DFT results

At the PET-MAD-S 1.6 (machine-learned potential) level, the (11-20) surface of rhombohedral Bi (R-3m) (13.7 Å film) shows a surface energy γ of 0.40 J/m². Experimentally, Bi (phase not stated) has a mean surface energy of 0.55 J/m² (523 K, approximate value).
According to PET-OMat-S (machine-learned potential), CdPbTe2 (11-20) (R-3m) (film thickness 4.4 Å) has a surface energy γ of 0.08 J/m².
At the LAK level, ferroelectric NaNO2 (010) (film thickness 10.8 Å) (remark: doubtful: it includes the strain energy of another functional's geometry) shows a surface energy γ of 0.51 J/m².
At the SevenNet-l3i5 (machine-learned potential) level, S (001) (Cmmm) (film thickness 7.7 Å) shows a surface energy γ of -0.25 J/m².
At the LDA level, MoWTaTi (010) (Cmm2) (film thickness 9.1 Å) shows a surface energy γ of 2.79 J/m².
At the PBE level, fcc Co (111) (film thickness 10.0 Å) (remark: doubtful: it includes the strain energy of another functional's geometry) shows a surface energy γ of 2.10 J/m². In experiments on Co (Fm-3m), the mean surface energy is 2.282 J/m² (high temperature, near melting point).
According to r2SCAN, Co2CaAs2 (101) (I4/mmm) (film thickness 7.5 Å) (remark: doubtful: it includes the strain energy of another functional's geometry) has a surface energy γ of 1.23 J/m².
According to r2SCAN, the (010) surface of WZrSi2 (Pmc21) (14.9 Å film) has a surface energy γ of 1.89 J/m².
According to LDA, Al2InBSb4 (11-20) (R3m) (film thickness 10.5 Å) has a surface energy γ of 0.46 J/m².
According to PBEsol, the (11-20) surface of SrAl2Si2 (P-3m1) (6.3 Å film) has a surface energy γ of 0.95 J/m².
At the PBEsol level, PbI2 (001) (P4_2/mnm) (film thickness 7.1 Å) shows a surface energy γ of 0.22 J/m².
At the PET-OMat-S (machine-learned potential) level, the (001) surface of ZrTa2C3 (Immm) (14.5 Å film) shows a surface energy γ of 3.41 J/m².
At the MEAM (force field) level, Ni2Pt (100) (Immm) (film thickness 5.3 Å) shows a surface energy γ of 2.15 J/m².
At the MEAM (force field) level, B2 AlPt (110) (Pm-3m) (film thickness 15.3 Å) shows a surface energy γ of 1.85 J/m².
At the PBE level, orthorhombic RuB2 (100) (film thickness 5.7 Å) (remark: doubtful: it includes the strain energy of another functional's geometry) shows a surface energy γ of 2.55 J/m².
At the LDA level, Ba2N (11-20) (R-3m) (film thickness 9.8 Å) shows a surface energy γ of 0.65 J/m².
According to r2SCAN, ZrO2 (100) (Pca2_1) (film thickness 5.2 Å) (remark: doubtful: it includes the strain energy of another functional's geometry) has a surface energy γ of 1.33 J/m². As measured, ZrO2 (phase not stated) has a mean surface energy of 0.6 J/m².
According to WC, the (0001) surface of 4H-Ag (P63/mmc) (12.1 Å film) (remark: doubtful: it includes the strain energy of another functional's geometry) has a surface energy γ of 0.97 J/m². Experimentally, Ag (Fm-3m) has a mean surface energy of 1.14 J/m².
At the PBE level, ordered Ta0.5Nb0.5C (11-20) (P-6m2) (film thickness 9.3 Å) shows a surface energy γ of 2.23 J/m².
According to LDA, L12 AlZr3 (111) (film thickness 10.0 Å) (remark: doubtful: it includes the strain energy of another functional's geometry) has a surface energy γ of 1.94 J/m².
According to PBE, Ta2CAl (11-20) (R-3m) (film thickness 9.2 Å) (remark: doubtful: it includes the strain energy of another functional's geometry) has a surface energy γ of 2.48 J/m².
At the PET-OMat-S (machine-learned potential) level, Al6As5P (010) (Cm) (film thickness 12.1 Å) shows a surface energy γ of 0.71 J/m².
At the PBEsol level, beta1-Ni3Si (111) (film thickness 8.1 Å) (remark: doubtful: it includes the strain energy of another functional's geometry) shows a surface energy γ of 2.27 J/m².
At the vdW-DF-C09 level, VHfSi4 (010) (Amm2) (film thickness 8.9 Å) (remark: doubtful: it includes the strain energy of another functional's geometry) shows a surface energy γ of 2.11 J/m².